## ordered SnGe0.5Si1.5N4 [Pm], under biaxial strain of +1% in the (001) plane, other dimensions fixed
GGA-PBEsol results
remark: doubtful
hole effective mass mh* harmonically averaged over directions: 1.455 m₀

## ZnCdCs2O3 [Pc]
GGA-PBEsol results
hole effective mass mh* harmonically averaged over directions: 1.686 m₀

## Mg3Al2N4 [C2/c]
DFT-LDA results
remark: doubtful
hole effective mass mh* harmonically averaged over directions: 1.496 m₀

## In2Ga3AlAs6 [P1]
GGA-PBEsol results
remark: doubtful: it relaxed to a cell whose proportions differ from the given one's by over 8%
hole effective mass mh* harmonically averaged over directions: 0.054 m₀

## Y5GaN6 [Amm2]
GGA-PBEsol results
hole effective mass mh* harmonically averaged over directions: 0.347 m₀

## Cd3F2Br2Cl2 [Fmmm]
DFT-LDA results
remark: doubtful
hole effective mass mh* harmonically averaged over directions: 0.662 m₀

## ordered Li2Si0.5Ge0.5O3 [Cm]
GGA-PBEsol results
hole effective mass mh* harmonically averaged over directions: 2.565 m₀

## ZrSiC2 [P6_3mc]
GGA-PBE results
hole effective mass mh* harmonically averaged over directions: 0.214 m₀

## AlAgGe2O6 [R-3]
PW91 results
hole effective mass mh* harmonically averaged over directions: 3.008 m₀

## SnCs2Br3I3 [Fmm2]
GGA-PBE results
remark: doubtful
hole effective mass mh* harmonically averaged over directions: 0.654 m₀

## ordered W0.25Mo0.75Te2 [Imm2]
r2SCAN+rVV10 results
remark: doubtful
hole effective mass mh* harmonically averaged over directions: 1.377 m₀

## 4H-silicon carbide, +1.6% equibiaxial strain in (11-20)
GGA-PBEsol results
hole effective mass mh* harmonically averaged over directions: 0.661 m₀
energy difference ΔE with respect to the unstrained lattice: 8.190 meV per atom
average in-plane normal stress (+ tensile, − compressive): 8.430 GPa
experiment: unstrained SiC (4H, P63mc): hole mass = 1 m_e (density-of-states)

## GeBiSb3Te7 [P3m1]
PW91 results
remark: doubtful: the gap is so narrow that the bands may be inverted
hole effective mass mh* harmonically averaged over directions: 0.062 m₀

## InSe, sheet, +2% uniaxial strain along a shortest lattice vector
GGA-PBE results
hole effective mass mh* harmonically averaged over directions: 0.689 m₀
energy difference ΔE with respect to the unstrained lattice: 1.947 meV per atom
uniaxial stress (tension positive): 0.525 N/m

## ordered Hf0.25Zr0.75S2 [I-42m], under 1.5 GPa
GFN1-xTB (tight binding) results
hole effective mass mh* harmonically averaged over directions: 0.945 m₀

## InScYN3 [P3m1]
GGA-PBE results
remark: doubtful
hole effective mass mh* harmonically averaged over directions: 0.427 m₀